Simulation summary

With PBEsol, we obtain for Ru on the Al site at the Σ11 (113)[1-10] symmetric tilt GB in L1_2 Al3Sc (0.9 solute atoms per nm²) (remark: not checked against measurements; the solute's site lies off the boundary plane) a minimum E_seg with respect to an equivalent bulk Al3Sc site (negative if bound) of 0.15 eV.